Computed values

Calculations on Fe2PtPd (space group P4/mmm, No. 123) with PET-OMat-S (machine-learned potential) yield a bulk modulus K of 162 GPa.

With HSE, we obtain for the (10-10) surface of wurtzite InSb (space group P63mc) (15.7 Å film) a CBM depth below vacuum of 3.7 eV. Measurements on InSb (phase not stated) find an electron affinity of 4.59 eV (77 K).

With MACE-MPA-0 (machine-learned potential), we obtain for kieserite-type ZnH2SeO5 a V/N of 11 A^3/atom.

Calculations on the (100) face of HfTiMo2Si4 (space group C2/m, No. 12) (18.8 Å film) with GGA-PBEsol yield a surface energy γ of 2.5 J/m^2.